Calculated properties

As₂TlO₄F (C2/m, no. 12) / r²SCAN (remark: doubtful: it relaxed to a cell whose proportions differ from the given one's by over 8%) / average electron effective mass: 0.62 m₀
ZrSnPtSe₆ (Cm, no. 8) / r2SCAN+D3(BJ) / average electron effective mass: 0.75 m₀
RbNa₂BN₂ (I4/mmm, no. 139) / r²SCAN / average electron effective mass: 0.40 m₀
Al₂CTe (I-42d, no. 122) / WC / average electron effective mass: 0.29 m₀
Mg₂CdZn₂Se₅ (I-4m2, no. 119) / r2SCAN+D3(BJ) / average electron effective mass: 0.16 m₀
MgCd3SeTe3 (Pm) / HSE06 / average electron effective mass: 0.13 m₀
Sc₂YGaN₄ (R3m, no. 160) / r²SCAN / average electron effective mass: 0.35 m₀
Na₂AlH₅ (P4/mmm, no. 123) / PBEsol / average electron effective mass: 0.43 m₀
CsLi2Sb (Pmmn) / rMS-RPBEl (remark: doubtful: the cell isn't fully relaxed) / average electron effective mass: 0.27 m₀
CsIrS₂ (P-3m1, no. 164) / LDA (VWN) / average electron effective mass: 0.63 m₀
Ag₂Al₂SeS₃ (C2, no. 5) / r²SCAN / average electron effective mass: 0.22 m₀
SrCdSSe (R3m, no. 160) / LDA (VWN) / average electron effective mass: 0.14 m₀
LiIrSe₂ (R-3m, no. 166) / r2SCAN+D3(BJ) / average electron effective mass: 0.58 m₀
HgYOSe (C2, no. 5) / LDA / average electron effective mass: 0.84 m₀
half-Heusler ZrNiGe (F-43m, no. 216) / r²SCAN / average electron effective mass: 0.69 m₀
ordered Ba₀.₈Ca₀.₂Te (R-3m, no. 166) / PBEsol / average electron effective mass: 0.35 m₀